Compound & Symmetry & Case & Theory & Remark & Result \\
\hline
4H-SiC & P6$_3$mc & complex formed by N on the C site and the N interstitial, 4H polytype, charge 0, Cs symmetry, local vibrational mode: the 3rd highest of 5 & r²SCAN & - & Δω$_{harm}$ (¹⁴N → ¹⁵N at both defect N sites) -25.3 1/cm \\
alpha-quartz SiO$_2$ & P3$_2$21 & B interstitial, charge +3, C2 symmetry, local vibrational mode: the 4th highest of 4, in a phonon gap & r²SCAN & its lab check passed, but had no case like this; may lie within the host's longitudinal optical band & isotopic shift Δν in the harmonic approximation (¹⁰B relative to ¹¹B at the B atom of the defect) 18.7 1/cm \\
diamond cubic Si & - & complex formed by a N substitutional and the H interstitial, charge 0, C3v symmetry, local vibrational mode: the 2nd highest of 3, 2-fold degenerate & r²SCAN & - & change in harmonic vibrational frequency on ¹⁵N labelling of the ¹⁴N atom of the defect -17.4 1/cm \\
baddeleyite-type HfO$_2$ & - & complex formed by C on the O site and C on the O site, charge 0, at a 4-fold site of O and a 3-fold site of O, C1 symmetry, local vibrational mode: the only one, mainly a stretch of C-C & r²SCAN & its lab check passed, but had no case like this & ¹²C→¹³C isotope shift of the harmonic frequency with both defect C atoms substituted -52.2 1/cm \\
wurtzite GaN & P63mc & B on Ga's site next to interstitial H, charge +1, Cs symmetry, local vibrational mode: the 5th highest of 13 & r²SCAN & - & isotopic shift Δν in the harmonic approximation (¹⁰B relative to ¹¹B at the B atom of the defect) 0.9 1/cm; Δω$_{harm}$ (¹⁴N → ¹⁵N at an N site 1.52 Å from the defect B) -9.8 1/cm \\